Task: estimate the r²SCAN result for β-LiUO2(AsO4).
Answer: U 6d orbital occupancy per atom 1.7, DOS-weighted average of E − E_VBM over occupied U 6d states -3.10 eV, U 5f orbital occupancy per atom 2.6, DOS-weighted average of E − E_VBM over occupied U 5f states -1.56 eV, As 4s orbital occupancy per atom 0.6 and DOS-weighted average of E − E_VBM over occupied As 4s states -8.11 eV

Task: estimate the r²SCAN result for PtSi in P4/nmm.
Answer: Pt 5d orbital occupancy per atom 8.9, occupied Pt 5d band centre relative to E_F -5.14 eV, Si 3p orbital occupancy per atom 2.7 and occupied Si 3p band centre relative to E_F -5.62 eV

Task: estimate the r²SCAN result for SrAu4 in C2/m.
Answer: Au 5d orbital occupancy per atom 9.8 and occupied Au 5d band centre relative to E_F -4.11 eV

Task: estimate the r²SCAN result for CoIr3 in Imm2.
Answer: Co 3d orbital occupancy per atom 7.6, occupied Co 3d band centre relative to E_F -2.91 eV, Ir 5d orbital occupancy per atom 7.9 and occupied Ir 5d band centre relative to E_F -3.92 eV

Task: estimate the r²SCAN result for FeCo2Rh9 in P4/mmm.
Answer: Fe 3d orbital occupancy per atom 6.4, occupied Fe 3d band centre relative to E_F -3.54 eV, Co 3d orbital occupancy per atom 7.5, occupied Co 3d band centre relative to E_F -3.13 eV, Rh 4d orbital occupancy per atom 8.2 and occupied Rh 4d band centre relative to E_F -2.92 eV

Q: What does r²SCAN give for ZrMnAs2 in P4/nmm?
A: The As 4p orbital occupancy per atom is 3.7 and the occupied As 4p band centre relative to E_F is -4.32 eV.

Task: estimate the r²SCAN+rVV10 result for C9H6CoN6O2 in C2/m.
Answer: N 2p orbital occupancy per atom 3.1, DOS-weighted average of E − E_VBM over occupied N 2p states -5.83 eV, H 1s orbital occupancy per atom 0.7 and DOS-weighted average of E − E_VBM over occupied H 1s states -7.65 eV

Q: What does r²SCAN+rVV10 give for Ba2BiSb2 in Immm?
A: The Sb 5s orbital occupancy per atom is 1.8, the occupied Sb 5s band centre relative to E_F is -8.85 eV, the Sb 5p orbital occupancy per atom is 4.1 and the occupied Sb 5p band centre relative to E_F is -2.13 eV.

Q: What does r²SCAN give for Ca2Ag3ZnGa4 in P-4m2?
A: The Ag 4d orbital occupancy per atom is 9.7, the occupied Ag 4d band centre relative to E_F is -5.41 eV, the Zn 3d orbital occupancy per atom is 10, the occupied Zn 3d band centre relative to E_F is -7.41 eV, the Ga 4s orbital occupancy per atom is 1.4 and the occupied Ga 4s band centre relative to E_F is -6.27 eV.

Task: estimate the r²SCAN result for Hf2Ti5In5 in C2/m.
Answer: Hf 5d orbital occupancy per atom 3.2, occupied Hf 5d band centre relative to E_F -1.72 eV, Ti 3d orbital occupancy per atom 2.9, occupied Ti 3d band centre relative to E_F -1.16 eV, In 5s orbital occupancy per atom 1.1 and occupied In 5s band centre relative to E_F -6.10 eV

Task: estimate the r²SCAN result for ZrCuSn in Pnma.
Answer: Zr 4d orbital occupancy per atom 3.2, occupied Zr 4d band centre relative to E_F -2.05 eV, Cu 3d orbital occupancy per atom 9.7, occupied Cu 3d band centre relative to E_F -3.60 eV, Sn 5s orbital occupancy per atom 1.3 and occupied Sn 5s band centre relative to E_F -8.40 eV

Q: What does r²SCAN+rVV10 give for KTlCd2Cl6 in C2/c?
A: The K 3p orbital occupancy per atom is 6.0, the DOS-weighted average of E − E_VBM over occupied K 3p states is -11.83 eV, the Tl 6s orbital occupancy per atom is 1.9, the DOS-weighted average of E − E_VBM over occupied Tl 6s states is -2.99 eV, the Tl 6p orbital occupancy per atom is 0.9 and the Cd 4d orbital occupancy per atom is 10.

Q: What does r²SCAN+rVV10 give for NaTl4I5 in Immm?
A: The Tl 6s orbital occupancy per atom is 2.0, the DOS-weighted average of E − E_VBM over occupied Tl 6s states is -4.26 eV, the Tl 6p orbital occupancy per atom is 1.0, the I 5p orbital occupancy per atom is 5.3 and the DOS-weighted average of E − E_VBM over occupied I 5p states is -1.81 eV.

Q: What does r²SCAN+rVV10 give for BaCaCdSb2 in Cmc21?
A: The Sb 5p orbital occupancy per atom is 4.8 and the DOS-weighted average of E − E_VBM over occupied Sb 5p states is -1.88 eV.

Task: estimate the r²SCAN result for AgSiF6 in P-1.
Answer: Ag 4d orbital occupancy per atom 9.3, DOS-weighted average of E − E_VBM over occupied Ag 4d states -2.02 eV, Si 3p orbital occupancy per atom 0.6, DOS-weighted average of E − E_VBM over occupied Si 3p states -5.31 eV, F 2p orbital occupancy per atom 5.6 and DOS-weighted average of E − E_VBM over occupied F 2p states -3.17 eV

Task: estimate the r²SCAN result for HfZrBi in I4mm.
Answer: Bi 6p orbital occupancy per atom 3.5 and occupied Bi 6p band centre relative to E_F -3.76 eV